Task: estimate the PET-MAD-S 1.6 (machine-learned potential) result for orthorhombic potassium thallium aluminum hydride KTlAl2H8 [Cmmm, orthorhombic].
Answer: volume per atom 11.5 Å³/atom

Task: estimate the r2SCAN meta-GGA result for tetragonal ZrNbCN [P4/mmm, tetragonal].
Answer: volume per atom 11.8 Å³/atom